{"compound": "amorphous InGaZnO4 (cooled at 270 K/ps)", "system": "O vacancy holding one H (charge 0; as H on metal; the missing O was bonded to 1 In, 1 Ga and 2 Zn; nearest metals Ga at 1.9 Å, Zn at 2.4 Å, Zn at 2.5 Å, In at 2.9 Å and Ga at 3.4 Å)", "method": "r²SCAN", "remark": "not checked against measurements; a learned potential made the glass; this form is never the stable one in HSE06", "standard deviation of the full EPR spectrum due to In, Ga and H hyperfine splittings [mT]": 638.2, "root-mean-square width of the entire electron spin resonance spectrum arising from indium, gallium and hydrogen hyperfine interactions (neglecting the nucleus that broadens it most) [mT]": 9.4, "fractional spin participation ratio in a supercell of approximately 170 atoms": 0.029}